free-standing monolayer 1H-MoS2 at 2% biaxial tension with two S vacancies, one in each face and as close as possible, plus one adsorbed Ni atom
functional: rev-vdW-DF2 on r²SCAN+rVV10 geometries
remark: not checked against measurements; the top is a crossing of two electronic states
out-of-plane migration barrier through the layer from the landing site: 1.26 eV

a-HfO2 with an OH site density of 6.7 sites/nm², reaction O-H* + HfCp(NMe2)3 → O-Hf(C5H5)(NMe2)2* + HNMe2 (HfCp(NMe2)3 = (cyclopentadienyl)tris(dimethylamido)hafnium) at a full inhibitor layer of pivalic acid (bound by tBuCOOH + OH* → C5H9O2* + H2O; 3.3 per nm²), less one molecule per cell,, lateral cell area: 1.19 nm²
functional: ωB97M-V//r²SCAN+rVV10
remark: not checked against measurements; one patch of a glass that a learned potential made
apparent barrier (transition state vs. separated reactants): 0.92 eV
transition-state energy relative to the adsorbed state: 2.19 eV
shift of the transition-state energy by the inhibitor, inhibited less uninhibited surface, each at its best site: 2.73 eV
energy of the adsorbed products relative to the separated reactants: -0.42 eV
overall energy change of reaction from isolated reactants to isolated products: -0.55 eV

bare RuAl (110) substrate, F atom (bonded to Al and Ru of the surface) of reacted HF (split into F (on Al and Ru) and H (on Ru)), 1.00 nm⁻² coverage
functional: r²SCAN+rVV10
remark: other products may be lower
length of the F-Al bond to the substrate: 1.76 Å
length of the F-Ru bond to the substrate: 2.42 Å
z − z(top heavy atom of the adsorbate-free surface): 1.5 Å

gas-phase DEA channel Mo(CF3)Cl5 + e⁻ → MoCl5⁻ + CF3
functional: ωB97M-V//ωB97X-D3(BJ)
remark: not checked against measurements
thermochemical threshold at 0 K: -4.12 eV

rhodium–lead neutral-atom pair in isolation, lowest-energy electronic state found
functional: scalar-relativistic r²SCAN
E(next) − E(lowest) for the electron configurations found at R = 0.4 Å: 0.95 eV
E(next) − E(lowest) for the electron configurations found at R = 0.45 Å: 0.02 eV
E(next) − E(lowest) for the electron configurations found at R = 0.5 Å: 0.16 eV
E(next) − E(lowest) for the electron configurations found at R = 0.9 Å: 0.08 eV
E(next) − E(lowest) for the electron configurations found at R = 1.2 Å: 0.94 eV
E(next) − E(lowest) for the electron configurations found at R = 1.3 Å: 0.04 eV

the intermediate in the aqueous cleavage of the Si-Si bond of Si(SiH3)F2-SiH3 (a cluster model of silicon) by water (helped by NH3), 3 further explicit waters, etchant at 1 mol/L, associative path; at this point: adduct
functional: B3LYP-D4/C-PCM
interatomic distance r(Si-Si) for the bond to the departing group: 2.354 Å
length of the new Si-O bond: 1.700 Å
bond angle between the newly attached and departing groups: 118 deg

clean α-Al2O3(0001), C atom (bonded to 3 H and S) of intact adsorbed MeSH, 0.73 nm⁻² coverage
functional: PBEsol ΔSCF on r²SCAN+rVV10 geometries
remark: its lab check passed, but had no case like this
binding energy E_b of the carbon 1s level with respect to the vacuum level of the surface without adsorbates (calibrated to one measured line): 291.30 eV

cleavage of free TaCl2⁺ into TaCl and Cl with the charge retained on the Cl fragment
functional: ωB97M-V//ωB97X-D3(BJ)
remark: not checked against measurements; includes a large, rough spin-orbit shift; a ground state's spin is unsure
dissociation energy (T = 0 K): 10.18 eV

gas-phase reaction Ge(iBu)4 → GeH(iBu)3 + Me2C=CH2
functional: transition-state theory on ωB97M-V//PBE0-D3(BJ)
remark: not checked against measurements
log10(k∞/s⁻¹) at 200 °C: -25.4
log10(k∞/s⁻¹) at 300 °C: -18.4
log10(k∞/s⁻¹) at 400 °C: -13.6

loss of one H atom from adsorbed CH3CH2CH2C to the Ir(111) surface, leaving CH3CH2CHC* and H*
functional: optB88-vdW//rev-vdW-DF2
remark: the same calculation in rev-vdW-DF2 missed its lab check
activation barrier relative to the adsorbed reactant: 0.81 eV

dissociation of adsorbed Mo(CO)4 into adsorbed Mo(CO)3 and CO on the Si-terminated Mo3Si(110) surface
functional: rev-vdW-DF2
remark: this method puts whole depositions too far uphill
surface reaction energy ΔE, each adsorbate in its own cell: -0.82 eV

rock-salt MgO with 1 Be for Mg in 16 formula units, (111) film clamped to the lattice of VN, space group Cm, pseudocubic axes a ≤ b ≤ c, single domain at 0 K and fixed strain
functional: DFT (PBEsol)
remark: the same calculation in r2SCAN+rVV10 missed its lab check; r2SCAN+rVV10 misses the rise in permittivity seen in real (Be,Mg)O films
Tr(ε_static)/3: 9.73
out-of-plane static κ: 10.5
ε_a(0): 9.66
total (electronic + ionic) dielectric constant along b: 9.66
static dielectric constant along c: 9.86